Q: What does PBE+D3(BJ) give for rhombohedral BVCSi (R3m) (at the lattice parameters of BVCGe)?
A: The ⟨vF⟩ is 2.072 10⁵ m/s.